Simulation summary

abstraction reaction MoCl₅ + H → MoCl₄ + HCl in the gas phase | transition-state theory with Eckart tunneling on PW6B95-D3(BJ)//ωB97X-D3(BJ) (remark: not checked against measurements) | log₁₀[k_∞(100 °C)/(cm³ molec⁻¹ s⁻¹)] -10.1 | log₁₀[k_∞(200 °C)/(cm³ molec⁻¹ s⁻¹)] -10.1 | log₁₀[k_∞(300 °C)/(cm³ molec⁻¹ s⁻¹)] -10.1 | log₁₀[k_∞(400 °C)/(cm³ molec⁻¹ s⁻¹)] -10.1
gas-phase reaction Ru2F10 → 2 RuF5 | PBE0-D3(BJ) (remark: not checked against measurements; a ground state's spin is unsure) | ΔH_diss(298 K) 175.0 kJ/mol | Δ_rS(298 K, 1 bar) 222 J/(mol K)
asymmetric Σ3 [11̄0] tilt boundary of a (551̄)/(117) bicrystal of bcc Mo | r2SCAN + Landauer transport (remark: this method missed its lab check; may not be converged) | AR 0.909 fΩ m² | R̄ (incident from (551̄) grain) 51.0 % | R̄ (incident from (117) grain) 53.5 % | area-normalised Landauer conductance, G/A 0.5749 ×10¹⁵ S/m²
a-InGaZnO₄ model prepared by cooling at 3 K/ps, In atom (bonded to 5 O; 3.37 Å from the defect) at an O vacancy (charge +2; the missing O was bonded to 1 In, 1 Ga and 1 Zn; nearest metals Ga at 2.2 Å, In at 2.3 Å, Zn at 2.3 Å, Zn at 2.7 Å and Zn at 3.2 Å) | r2SCAN (remark: such values missed their lab check, which had only other elements; a learned potential made the glass) | ¹¹⁵In nuclear quadrupole coupling constant (C_Q) -189 MHz | asymmetry parameter η of the electric field gradient tensor 0.53
dried amorphous SiO2, with strained, exposed Si and 1.4 free OH per nm², reaction MoOCl4 → MoOCl2* + Cl* + Cl* (in which further bonds part too, opening one of the surface's Si-O bonds), 1.45 nm² cell | r2SCAN+rVV10 (remark: not checked against measurements; one patch of a glass that a learned potential made; other bonds change too; the slab has a lower form) | adsorbed-product state energy with respect to the isolated reactants -3.69 eV
HfZrO₄ in Pc, Ga_{Hf}–Va_{O} complex, polar orthorhombic phase, Hf and Zr in alternate (001) planes, charge -1, on the O site with 2 Hf at 2.04 to 2.14 Å and 1 Zr at 2.17 Å, atom: O with 1 Ga at 2.14 Å, 2 Zr at 2.17 to 2.22 Å and 1 Hf at 2.23 Å, 2.1 Å from the defect | PBEsol ΔSCF on r2SCAN geometries (remark: such values missed their lab check) | O 1s BE shift referenced to the same crystallographic site in the pristine host -0.50 eV | O 1s BE shift referenced to the mean over O sites in the pristine host -0.28 eV
gas-phase reaction NbBr5 → NbBr4 + Br | a collision-limit estimate on PBE0-D3(BJ) (remark: not checked against measurements) | upper bound on log10(k∞/s⁻¹) at 200 °C -6.1 | upper bound on log10(k∞/s⁻¹) at 300 °C -2.1 | upper bound on log10(k∞/s⁻¹) at 400 °C 0.7
reaction IrH(PF3)4(g) + SiCl4(g) + 3/2 H2(g) → IrSi(s) + 4 PF3(g) + 4 HCl(g) | optB88-vdW//rev-vdW-DF2 (remark: this method missed its lab check, putting depositions too far uphill) | electronic energy change of the reaction, ΔE 3.84 eV | reaction free energy ΔG(T = 200 °C, p_i = 1 bar for each gas) 0.15 eV | reaction free energy ΔG(T = 300 °C, p_i = 1 bar for each gas) -0.56 eV | reaction free energy ΔG(T = 400 °C, p_i = 1 bar for each gas) -1.26 eV
α-AlF3(01-12) at its fivefold site, ligand transfer F* + HCOOH → HCOO* + HF, which hands HCOO to a top Al atom (originally bonded to 5 F), 1.92 nm² cell | transition-state theory on r2SCAN+rVV10 (remark: this method missed its lab check on barriers; a lower path may exist) | log10 of the surface reaction rate constant in s⁻¹ at 150 °C, from the adsorbed state -7.5 | log10 of the surface reaction rate constant in s⁻¹ at 250 °C, from the adsorbed state -3.7 | log10 of the surface reaction rate constant in s⁻¹ at 350 °C, from the adsorbed state -1.1
t-phase ZrO₂ (space group P42/nmc) with 6.25 cation% Sc and 6.25 cation% V, no applied stress, one SQS realization with cell contents Zr₂₈Sc₂V₂O₆₄ | HSE06 (remark: not checked against measurements; the tetragonal cell is distorted, and is tetragonal only on average) | minimum pseudocubic lattice parameter 5.071 Å | intermediate pseudocubic lattice parameter 5.092 Å | longest pseudocubic lattice parameter 5.200 Å
am-HfO₂ with a surface OH concentration of 6.7 per nm², Si atom (bonded to N and 3 C) of intact adsorbed SiMe3(NMe2), areal coverage of 0.84 per square nanometer | r2SCAN on r2SCAN+rVV10 geometries (remark: one small patch, and a learned potential made the glass) | ground-state QTAIM charge of Si 2.84 e | Bader charge of Si with the core hole (hole charge included) 2.07 e | Bader electrons gained by the adsorbate upon core-hole creation (overestimates the charge transfer) 0.09
bare anatase TiO2(101), ordered monolayer of the sulfonic acid C18H38O3S (R-SO3H → RSO3* + H*, R = octadecyl, H* on a surface anion), 2.58 molecules per nm², 1 per cell | rev-vdW-DF2 (remark: not checked against measurements) | grafting energy per molecule from the vapour onto the ungrafted surface (favourable when negative) -3.28 eV | area-normalised energy of reaction between the uncoated substrate and the vapour (negative when exothermic) -8.5 eV/nm²
tetragonal (P42/nmc) ZrO2 with Lu on 6.25% of the cation sites and compensating vacancies on 1.56% of the O sites, clamped to the polar phase's (111) plane at +2% biaxial strain, in its own lowest orientation, one quasi-random Zr30Lu2O63 cell | r2SCAN+rVV10 (remark: the tetragonal cell is distorted, and is tetragonal only on average) | theoretical density 6.184 g/cm³ | effective polar phonon wavenumber 185 cm^-1
gas-phase dissociation Mo(NtBu)H2 → MoH2 + NtBu | CCSD(T)//ωB97X-D3(BJ) (remark: not checked against measurements; some of this molecule's thresholds have a large triples correction) | ΔE_diss(0 K) 4.75 eV
O-precovered Ru(0001) (0.25 ML, hcp sites, 2×2), C atom (bonded to 2 F and C, and to Ru of the surface) of intact adsorbed hexafluorobutadiene, areal coverage of 0.99 per square nanometer | RPBE ΔSCF on r2SCAN+rVV10 geometries (remark: not checked against measurements; at best metastable, as a reacted form is lower; a bond of the surface opens) | ΔBE(C 1s) vs. C bonded to 2 F and C in C₄F₆(g) after adding Φ of the adsorbate-free surface -3.40 eV
vacant O site in amorphous In–Ga–Zn oxide (In:Ga:Zn = 1:2:1), simulation cell of 171 atoms, sample ID 7, Fermi level at the conduction band bottom, energies vs. ½O₂ | HISS (remark: a learned potential made the glass; not checked against measurements) | combined formation (lowest) and long-range migration energy, E_f + E_b, in the +2 charge state 5.07 eV
amorphous InGaZnO_x (In/Ga/Zn molar ratio 1/3/2), O atom (bonded to 1 In, 1 Ga and 2 Zn; 3.03 Å from the defect) at an O vacancy holding one H (charge -1; as H on metal; the missing O was bonded to 2 In and 1 Ga; nearest metals In at 1.4 Å, In at 1.8 Å, Ga at 2.3 Å, Zn at 3.4 Å and Zn at 3.4 Å) | HSE06 on r2SCAN geometries (remark: such values missed their lab check; a learned potential made the glass; metals trap two of the electrons, and in HSE06 such forms are almost never as stable as charge +1) | ¹⁷O NMR quadrupolar coupling parameter C_Q -3.62 MHz
beta-SiC, Pdᵢ migration, path: the lowest for long-range travel, charge 0 | PBEsol (remark: a rival form or path lies close; not checked against measurements) | migration volume (positive if pressure raises the barrier) 2.3 Å^3 | dE_m/dε for in-plane biaxial strain, (001) plane (ε > 0 in tension, min. over orientations) -80 meV/% | maximum ∂E_m/∂ε_biax over orientations, (001) plane, tensile strain positive -21 meV/% | min. dE_m/dε over orientations (uniaxial stress ∥ [110], tensile ε > 0) -152 meV/% | upper limit over orientations of the slope of hopping barrier versus tensile strain, uniaxial loading along [110] 68 meV/%
hydroxylated monoclinic ZrO2(-111), with 4.5 bridging OH per nm², surface Zr atom (bonded to 6 O, and to O of the adsorbate; 1.3 Å below the adsorbate-free surface's top heavy atom) beside the adsorbed product of the step O-Zr(C5H5)(NMe2)2* + H2O → O-Zr(C5H5)(NMe2)(OH)* + HNMe2 (earlier: ZrCp(NMe2)3 binds at O-H and loses NMe2 as HNMe2), coverage 0.75 per nm² | r2SCAN+rVV10 (remark: the product may have lower forms) | minimum bond distance r_min(Zr–O) 2.06 Å | longest Zr-O bond distance 2.25 Å | surface–adsorbate Zr–O bond length 2.19 Å
reaction Al(CH3CH(CH2)CH3)(hfac)* → Al(hfac)* + CH3CH(CH2)CH3* on Al-terminated θ-CuAl2(001), hfac: hexafluoroacetylacetonate | harmonic transition-state theory on RPBE//rev-vdW-DF2 | log10 of the forward rate constant in s⁻¹ at 200 °C 2.1 | log10 of the forward rate constant in s⁻¹ at 300 °C 4.0 | log10 of the forward rate constant in s⁻¹ at 400 °C 5.4 | log10(k_rev/s⁻¹) at 300 °C, per site at unit coverages 11.5
the reaction RhCl3* + AlH2* → AlH2Cl* + RhCl2* on Rh(111) | r2SCAN+rVV10//rev-vdW-DF2 (remark: this method puts whole depositions too far uphill; a bond is so stretched that an adsorbate may be little more than its pieces; the slab's lower magnetic state isn't used) | reaction energy at infinite separation of the adsorbed species -1.06 eV
gaseous TaH2F, name: fluorodihydridotantalum | ωB97M-V//ωB97X-D3(BJ) | cation energy change on optimisation from the neutral molecule's geometry -0.37 eV
borosilicate glass with four B to 15 Si (modelled as Si30B8O72), reaction B-O + NH3 → B-NH2 + H-O of one molecule with one B-O bond, at one 1.36 Å bond picked as typical, with the attacked B bonded to 3 O, and the leaving O to 1 B and 1 Si at an angle of 143° to the bond | r2SCAN on r2SCAN+rVV10 geometries (remark: barely checked against measurements; the glass is a bond-switching model; probably about 0.2 eV too low, to judge by coupled cluster on molecules) | saddle-point energy (isolated molecule + pristine glass taken as zero) 0.97 eV | E_TS − E(lowest state of the molecule beside the bond) 1.56 eV
adsorbed Cl atom on the Cu(111) surface, 2.0 chlorine atoms per square nanometre, energetically most favourable site | r2SCAN+rVV10 on rescaled rev-vdW-DF2 geometries (remark: the same calculation in rev-vdW-DF2 missed its lab check on pure metals) | adsorption energy (Cl taken from gaseous HCl minus ½ H2, negative if exothermic) -1.34 eV
gaseous AlClI, name: chloroiodoaluminium | ωB97X-D3(BJ) | harmonic frequency 1 of 3 (lowest to highest) 110 cm^-1 | harmonic frequency 2 of 3 (lowest to highest) 348 cm^-1 | harmonic frequency 3 of 3 (lowest to highest) 541 cm^-1
clean (010)-oriented NiSi surface (Pnma convention, b shorter than a and c), P atom (bonded to 3 H, and to Ni of the surface) of intact adsorbed PH3, areal coverage of 0.89 per square nanometer | PBEsol ΔSCF on r2SCAN+rVV10 geometries (remark: its lab check passed, but had no case like this; the thin slab distorts; the surface is metastable, as it has a lower form; at best metastable, as a reacted form is lower) | E_B(P 2p3/2) (E_F = 0, calibrated to one experimental line) 130.79 eV
an isolated pair of neutral N and Br atoms, lowest electronic state found, relative to the separate atoms | scalar-relativistic Hartree-Fock (remark: not checked against measurements) | pair interaction energy at an interatomic distance of 1.5 Å 1.485 eV | pair interaction energy at an interatomic distance of 1.6 Å 0.433 eV
hydrogen-terminated Si(111) surface, reaction SiCl4(g) + H* → SiCl3* + HCl(g) (exchange with a surface group; the two bonds swap partners) at a surface Si atom, lateral cell size 1.15 nm² | HSE06-D3(BJ)//r2SCAN+rVV10 with a CCSD(T) cluster correction (remark: not checked against measurements) | activation energy E_a measured from the adsorbed state 2.98 eV | E_TS relative to the separated reactants 2.59 eV | reverse activation energy relative to the adsorbed products 2.40 eV | overall barrier height including desorption, max(E_j − E_i) over all states i and later states j 2.98 eV
SiCl₂OCH₃(a) → CH₃O(a) + SiCl₂(a) at the Si-terminated NbSi₂(101̄2) surface | RPBE//rev-vdW-DF2 | transition-state energy relative to the adsorbed reactant 0.39 eV
bare RuAl(110), C atom (bonded to 3 H and N; one of 4 alike) of intact adsorbed SiMe2(NMe2)2, coverage 1.00 per nm² | r2SCAN+rVV10 | minimum bond distance r_min(C–H) 1.09 Å | longest C-H bond distance 1.10 Å | d_C-N 1.49 Å | vertical distance above the highest heavy atom of the adsorbate-free surface 3.0 Å
TaC in Fm3̄m, random distribution of H on the C sublattice, defect-to-lattice-site ratio 5.8:100, corresponding to 12% of the carbon positions | r2SCAN on PBEsol geometries | DOS at E_F 0.28 states/(eV atom)
Aurivillius-phase SrBi2Ta2O9 in Cmc21, In on Sr's site | HSE06 | nearest-neighbour distance d_NN of In (neighbour: O), charge +1 2.17 Å | indium displacement from the lattice site in the +1 charge state 0.23 Å | nearest-neighbour distance d_NN of In (neighbour: O), charge -1 2.66 Å | indium displacement from the lattice site in the -1 charge state 0.01 Å